First-principles data

| Crystal | Space group | Theory | Result |
|---|---|---|---|
| cubic CsTlCl2 | Fm-3m, #225 | r²SCAN+rVV10 | cell volume per atom 31 Å³/atom |
| rhombohedral Li2AgCuF6 | R-3, #148 | r2SCAN meta-GGA | net spin moment 0.0 μB/atom |
| BaSb2O4 | Pbcn | r²SCAN+rVV10 | ΔE_f -2.0 eV/atom |
| cubic ZrPd2Be | Fm-3m, #225 | r2SCAN meta-GGA | calculated density 8.41 g cm⁻³; DOS at the Fermi level 0.56 per eV per atom |